We ran an independent-particle absorption spectrum (r2SCAN+D4, shifted to HSE06's gap) on Ti2N2IBr (Cmcm, no. 63) and found that its absorption onset (α = 1 μm⁻¹) is 0.66 eV, its independent-particle electronic dielectric constant is 8.54, its spread of the absorption onset energy E_onset between polarisations is 1.07 eV, its linear absorption coefficient at a wavelength of 1550 nm is 3.39 per μm and its computed offset of the absorption edge above Eg is 0.00 eV.